DFT results

InGaZnO4 in the amorphous state, O atom (bonded to 2 In, 1 Ga and 1 Zn; 3.03 Å from the defect) at interstitial H (charge -1; as a hydroxyl; nearest metals Ga at 2.2 Å, Zn at 2.3 Å, Ga at 2.7 Å, Ga at 2.7 Å and In at 3.0 Å) by HSE06 on r2SCAN geometries (remark: such values missed their lab check; a learned potential made the glass; metals trap two of the electrons, and in HSE06 such forms are almost never as stable as charge +1) -> C_Q(¹⁷O) 1.90 MHz